Calculated properties

Compound & Symmetry & Method & Remark & Highest-frequency Γ mode without LO–TO splitting [cm-1] \\
\hline
AlHBr & Immm & r2SCAN & doubtful: it relaxed to a cell whose proportions differ from the given one's by over 8%; without LO-TO splitting & 4408 \\
MoNbTa$_{2}$S$_{8}$ & Pmm2 & HSE06+D3(BJ) & without LO-TO splitting & 437 \\
BaFeAsO6 & P312 & r2SCAN & not the ground state; without LO-TO splitting & 714 \\
In$_{4}$AsPSb$_{2}$ & Cm & PET-OMat-S (machine-learned potential) & without LO-TO splitting & 281 \\